Computed values

compound; space group; system; method; remark; result
TiAl; P4/mmm, tetragonal; slip by 1/2[1-10] on the (111) plane, normal strain of +3% across the plane (positive = tensile), σ⊥ held at the resulting value and its work included; PBEsol on r2SCAN geometries; not checked against measurements; γus (normal relaxation only) 736 mJ/m²
gas-phase reaction Co(iPr-amd)2 + HF → CoF(iPr-amd) + HiPr-amd; -; iPr-amd: N,N'-diisopropylacetamidinato; ωB97M(2)//PBE0-D3(BJ); not checked against measurements; reaction enthalpy change, ΔH_rxn (298 K) 34.5 kJ/mol
hydrogen interstitial in a-InGaZnO₄; -; total charge -1, hydroxyl with metal–O distances 2.10 Å (In), 2.22 Å (Ga), 2.28 Å (In), H lying 1.63 Å from the nearest other O; DFT (r2SCAN); "a learned potential made the glass; this method's wavenumbers just missed their lab check"; "O-H stretching mode frequency (harmonic) 2817 1/cm; O–H bond distance 1.011 Å; Bader charge of H 0.62 e"
SrTiO₃ (perovskite, 4 f.u. cell, 1 Ba in place of Sr); -; (001) film at +3% biaxial strain, space group Pmm2, pseudocubic axes a ≤ b; r2SCAN+rVV10; "not checked against measurements; for one orientation of the dopants; the cell is polar, so this may be a frozen ferroelectric's response; its symmetry isn't settled; omits the quantum motion that keeps real SrTiO3 non-polar; includes local shifts around the defects"; point-charge polarization with formal ionic charges 30.9 μC/cm2
α-cristobalite SiO₂(101) surface with 4.9 F atoms per nm²; -; N atom (bonded to 2 C, and to Si of the surface) of intact adsorbed pyridine, coverage 0.61 × 10¹⁴ cm⁻²; HSE06 ΔSCF on r2SCAN+rVV10 geometries; not checked against measurements; core-level N 1s binding-energy shift (relative to N bonded to 2 C in gaseous pyridine) 1.78 eV
single H2O inserted into amorphous In-Ga-Zn oxide (1:3:2 cation ratio) as an intact molecule or an OH pair; -; at a site beside a void where it rests at charge 0 as two hydroxyls, with O bonded to Zn at 2.09 Å, In at 2.27 Å, In at 2.31 Å, and O bonded to Ga at 2.00 Å, Ga at 2.05 Å; DD-PBE0; "a learned potential made the glass; not checked against measurements, and a related check on crystals missed; one site in one model"; relative energy of the two-OH form (intact molecule taken as zero) -0.04 eV
tellurium-doped Si₃Ge (P-4m2) with [Te_Si] = 1.5×10²¹ cm⁻³ (4.17% of that sublattice); -; ordered alloy, periodic array of neutral dopants, site beside 2 Si and 2 Ge, at the undoped r2SCAN lattice, site symmetry mm2, no spin-orbit coupling; TASK on r2SCAN geometries; "the same calculation in HSE06 missed its lab check; another form is close in energy, and other methods may prefer it"; "electron optical mass parallel to c for the rigid-band host at equal carrier concentration 0.516 m_e; m_opt,⊥c (undoped host, RBA, matched electron concentration) 0.430 m_e"
C₆H₆_ads on rhodium (111); -; -; r2SCAN+rVV10//rev-vdW-DF2; "the same calculation in rev-vdW-DF2 missed its lab check on binding energies; some starts fell apart, so it may be short-lived; the slab's lower magnetic state isn't used"; "adsorption free energy in the harmonic approximation at 200 °C and 10 Pa -1.52 eV; adsorption free energy in the harmonic approximation at 300 °C and 10 Pa -1.25 eV; adsorption free energy in the harmonic approximation at 400 °C and 10 Pa -0.98 eV"
OH-terminated amorphous Ta₂O₅ (4.7 OH nm⁻²); -; reaction O-H* + MoOF4 → O-MoF4(OH)*, 1.27 nm² surface unit cell; rev-vdW-DF2//r2SCAN+rVV10; "r2SCAN+rVV10 missed its lab check on barriers; a lower path may exist; a proton moves first, over the path's highest saddle; one patch of a glass that a learned potential made; other bonds change too; the slab has a lower form"; transition-state energy (relative to the separated reactants, after a proton's move) -1.23 eV
aqueous cleavage of the Si-O bond of Si(OH)2-O in the ring Si(OH)2O(SiH2O)3 (a cluster model of SiO2) by HF; -; plus 3 explicit H2O, etchant conc. 1 M, proceeding associatively; ωB97M-V/C-PCM//B3LYP-D4; "this method missed its lab check; the change with temperature is unreliable"; log10 of the Eyring rate constant per bond (s⁻¹) at 80 °C and 1 M etchant 1.7
gas-phase dissociative electron attachment e⁻ + SnH2(OMe2) → SnH2⁻ + Me2O; -; -; ωB97M-V//ωB97X-D3(BJ); not checked against measurements; thermochemical onset at 0 K -0.49 eV
Ga dangling bond (backed by three N) with added H near the interface of Al2O3 on Al0.25Ga0.75N(0001); -; 0.8 Å into the Al₀.₂₅Ga₀.₇₅N from its (0001) gallium-face interface with Al₂O₃ (interface 1); DFT (r2SCAN); "one site in one model; a lower structure may be missing; the passivant doesn't stay bonded at the defect; the defect moves or rebonds away from this site; not checked against measurements"; binding energy (positive if bound) relative to interstitial H 5.0 Å into the Al0.25Ga0.75N (Fermi level at the VBM of Al0.25Ga0.75N) 0.17 eV